When Cl2 H1 Tm1 (space group P6_3/mmc) is calculated with optB86b-vdW, the E_f is -2.0 eV atom⁻¹.